First-principles data

Task: estimate the r2SCAN+rVV10 result for BaLaAgTe3 (Cmcm).
Answer: volume 34 Å³/atom

Q: What does r2SCAN+rVV10 give for Rb2NiPt2S4 (Fmmm)?
A: The volume is 24 Å³/atom.